First-principles data

Within HSE06, as a correction to r2SCAN+U+rVV10, a (100) slab of cubic Ni4TiGeO8 in No. 216 (remark: about 0.8 eV less on a face of like energy) is found to have an ionization energy I from DFT-HSE06 of 8.10 eV and an EA (HSE06, most stable surface) of 3.89 eV.

The (010) surface of LiInS2 in Pna21 was studied in HSE06, as a correction to r2SCAN+rVV10, where its ionization energy I from DFT-HSE06 equals 7.09 eV and its HSE06 electron affinity equals 3.74 eV.